DFT results

ZrWMo₂S₈ (#156), substitutional In impurity at the Mo site (site 2 of 2), 1 in 8; rVV10; electronic density of states near the Fermi level (within about 0.4 eV): 0.276 states/eV per atom